[PET-OMat-S (machine-learned potential)] tetragonal Al4CuCoRu2 in #99: Hill shear modulus = 87.90 GPa, Hill-averaged Young's modulus = 223.1 GPa, single-crystal elastic constant C11 = 243.0 GPa, single-crystal elastic constant C12 = 121.2 GPa, single-crystal elastic constant C13 = 115.0 GPa, single-crystal elastic constant C33 = 258.7 GPa
[MACE-MPA-0+D3(BJ) (machine-learned potential)] orthorhombic SnGa4Sb2Te in #42: Hill shear modulus = 18.87 GPa, Hill-averaged Young's modulus = 50.23 GPa, Hill-averaged Poisson ratio = 0.331, longitudinal sound velocity v_l (polycrystalline) = 3.682 km/s, polycrystalline transverse sound velocity = 1.852 km/s, Θ_D (elastic) = 201.3 K
[Stillinger-Weber (force field)] monoclinic ZnHg2SeTe2 in #8: Hill shear modulus = 18.07 GPa, Hill-averaged Young's modulus = 48.39 GPa, Hill-averaged Poisson ratio = 0.339, longitudinal sound velocity v_l (polycrystalline) = 3.162 km/s, polycrystalline transverse sound velocity = 1.561 km/s, Θ_D (elastic) = 168.2 K
[PET-OMAD-S (machine-learned potential)] orthorhombic Cu4Be2SiGeSe8 in #44: Hill shear modulus = 28.68 GPa, Hill-averaged Young's modulus = 75.47 GPa, maximum zone-centre vibrational frequency of the computational cell = 531.2 cm⁻¹, energy of mixing ΔE_mix (reference states: BeCu2SiSe4 and BeCu2GeSe4, both in space group Amm2) = -2.154 meV atom⁻¹, Hill-averaged Poisson ratio = 0.316, longitudinal sound velocity v_l (polycrystalline) = 4.487 km/s
[MACE-MPA-0 (machine-learned potential)] monoclinic Zr6C5O in #12: Hill shear modulus = 163.1 GPa, Hill-averaged Young's modulus = 402.2 GPa, Hill-averaged Poisson ratio = 0.233, longitudinal sound velocity v_l (polycrystalline) = 8.429 km/s, polycrystalline transverse sound velocity = 4.972 km/s, Θ_D (elastic) = 696.2 K
[MEAM (force field)] orthorhombic NiCoFe10Mn2 in #38: Hill shear modulus = 48.33 GPa, Hill-averaged Young's modulus = 132.5 GPa, maximum zone-centre vibrational frequency of the computational cell = 267.8 cm⁻¹, Hill-averaged Poisson ratio = 0.371, longitudinal sound velocity v_l (polycrystalline) = 5.461 km/s, polycrystalline transverse sound velocity = 2.472 km/s
[PET-OMat-S (machine-learned potential)] Co5Pd4Ni in P3m1: Hill shear modulus = 71.23 GPa, Hill-averaged Young's modulus = 188.4 GPa, single-crystal elastic constant C11 = 285.7 GPa, single-crystal elastic constant C12 = 138.6 GPa, single-crystal elastic constant C13 = 110.3 GPa, single-crystal elastic constant C33 = 302.3 GPa
[MACE-MPA-0 (machine-learned potential)] ZnAlNO in Pca21: Hill shear modulus = 74.13 GPa, Hill-averaged Young's modulus = 191.8 GPa, Hill-averaged Poisson ratio = 0.294, longitudinal sound velocity v_l (polycrystalline) = 7.536 km/s, polycrystalline transverse sound velocity = 4.071 km/s, Θ_D (elastic) = 601.8 K
[PBEsol] germanium disulfide-II: Hill shear modulus = 13.84 GPa, Hill-averaged Young's modulus = 34.10 GPa, single-crystal elastic constant C11 = 40.89 GPa, single-crystal elastic constant C12 = -1.55 GPa, single-crystal elastic constant C13 = 23.23 GPa, single-crystal elastic constant C33 = 40.90 GPa; vs experimental value: GeS2 (amorphous): shear modulus = 6.06 GPa (glass, listed for glass transition range), Young's modulus = 20 GPa
[MACE-MPA-0 (machine-learned potential)] orthorhombic Sc5As4S in #71: Hill shear modulus = 59.82 GPa, Hill-averaged Young's modulus = 145.3 GPa, Hill-averaged Poisson ratio = 0.215, longitudinal sound velocity v_l (polycrystalline) = 5.987 km/s, polycrystalline transverse sound velocity = 3.608 km/s, Θ_D (elastic) = 436.8 K
[rVV10] trigonal SbSeBr (antimony selenobromide) in #156: Hill shear modulus = 14.08 GPa, Hill-averaged Young's modulus = 36.12 GPa, single-crystal elastic constant C11 = 60.95 GPa, single-crystal elastic constant C12 = 20.71 GPa, single-crystal elastic constant C13 = 16.00 GPa, single-crystal elastic constant C33 = 33.69 GPa
[PET-OMAD-S (machine-learned potential)] orthorhombic Zr2HfSc in #62: Hill shear modulus = 37.85 GPa, Hill-averaged Young's modulus = 98.35 GPa, Hill-averaged Poisson ratio = 0.299, longitudinal sound velocity v_l (polycrystalline) = 4.186 km/s, polycrystalline transverse sound velocity = 2.240 km/s, Θ_D (elastic) = 264.5 K